First-principles data

1. HfRuNiSi2 [I-4m2]: r2SCAN bulk modulus 203 GPa